Calculated properties

Task: estimate the r²SCAN result for MgNiGa4 in Cmcm.
Answer: quadrupole coupling size (Ni) 3.68 MHz and highest NQR line (Ni) 1.84 MHz

Task: estimate the r²SCAN result for Rb2K2RhO4 in C2/m.
Answer: quadrupole coupling size (K) 5.22 MHz, highest NQR line (K) 2.62 MHz, field gradient Vzz (Rh) 12.8 ×10²¹ V/m², field gradient's asymmetry (Rh) 0.01, field gradient Vzz (O) -7.44 ×10²¹ V/m² and field gradient's asymmetry (O) 0.13

Q: What does r²SCAN give for Sr2CuZnGa2 in Ibam?
A: The quadrupole coupling size (Cu) is 1.92 MHz, the highest NQR line (Cu) is 1.01 MHz, the field gradient Vzz (Zn) is -0.60 ×10²¹ V/m², the field gradient's asymmetry (Zn) is 0.76, the quadrupole coupling size (Zn) is 1.77 MHz and the highest NQR line (Zn) is 0.487 MHz.

Task: estimate the r²SCAN result for CuZn₂F₈ in C2/m, no. 12.
Answer: quadrupole coupling size (Zn) 5.63 MHz and highest NQR line (Zn) 1.69 MHz

Q: What does r²SCAN give for Sc₅Cu₂Sb in I4/mcm, no. 140?
A: The quadrupole coupling size (Sb) is 63.8 MHz and the highest NQR line (Sb) is 19.1 MHz.

Q: What does r²SCAN give for RhPS in P213?
A: The quadrupole coupling size (S) is 13.8 MHz and the highest NQR line (S) is 6.91 MHz.

Q: What does r2SCAN+U give for MnCr2IrO8 in Cmmm?
A: The quadrupole coupling size (Cr) is 15.5 MHz and the highest NQR line (Cr) is 7.83 MHz.

Q: What does r²SCAN give for TaCuAu₄ in P4/mmm, no. 123?
A: The quadrupole coupling size (Cu) is 4.33 MHz and the highest NQR line (Cu) is 2.17 MHz.

Task: estimate the r2SCAN+rVV10 result for C₂₄H₃₂CuN₈O₄S₂ in P-1, no. 2.
Answer: quadrupole coupling size (S) 35.8 MHz and highest NQR line (S) 17.9 MHz

Task: estimate the r2SCAN+rVV10 result for CsKGa₂Cl₈ in R-3, no. 148.
Answer: quadrupole coupling size (K) 0.034 MHz, highest NQR line (K) 0.017 MHz, field gradient Vzz (Ga) -0.40 ×10²¹ V/m², field gradient's asymmetry (Ga) 0.00, quadrupole coupling size (Ga) 1.67 MHz and highest NQR line (Ga) 0.837 MHz

Task: estimate the r2SCAN+rVV10 result for La₄CuAu₂Sb₈ in I-42m, no. 121.
Answer: quadrupole coupling size (Cu) 4.23 MHz and highest NQR line (Cu) 2.11 MHz

Task: estimate the r²SCAN result for Cs₃(NH₃)₄H₃ in I-43d, no. 220.
Answer: quadrupole coupling size (N) 3.43 MHz and highest NQR line (N) 2.57 MHz

Task: estimate the r²SCAN result for orthorhombic BaTiO₃.
Answer: quadrupole coupling size (Ti) 9.01 MHz and highest NQR line (Ti) 1.84 MHz

Task: estimate the r²SCAN result for CaTa2Al4 in I4/mmm.
Answer: quadrupole coupling size (Ta) 1985 MHz, highest NQR line (Ta) 425 MHz, field gradient Vzz (Al) -3.42 ×10²¹ V/m², field gradient's asymmetry (Al) 0.58, quadrupole coupling size (Al) 12.1 MHz and highest NQR line (Al) 3.44 MHz

Q: What does r²SCAN give for Cu2Au8Zn in C2/m?
A: The quadrupole coupling size (Zn) is 6.72 MHz and the highest NQR line (Zn) is 1.95 MHz.

Task: estimate the r²SCAN result for VCoNiPt in Pmmm.
Answer: quadrupole coupling size (Co) 29.3 MHz, highest NQR line (Co) 5.79 MHz, field gradient Vzz (Ni) 1.08 ×10²¹ V/m², field gradient's asymmetry (Ni) 0.13, quadrupole coupling size (Ni) 4.22 MHz and highest NQR line (Ni) 2.12 MHz